[rev-vdW-DF2] Si adatom on free-standing monolayer black phosphorus (remark: not checked against measurements): formation energy when neutral (from diamond-structure Si) = 1.64 eV